First-principles data

DFT (r2SCAN) predicts that Ag2PbCdF8 (I-4m2) has a ΔHf of -1.88 eV atom⁻¹.
DFT (r2SCAN) predicts that Li2Pb3NpS6 (C2/m) has a ΔHf of -1.18 eV atom⁻¹.
r2SCAN+U gives NiCr3(PO4)6 (P1) a ΔHf of -2.02 eV atom⁻¹.
r2SCAN+U gives CaNiF4 (C2/c) a ΔHf of -3.22 eV atom⁻¹.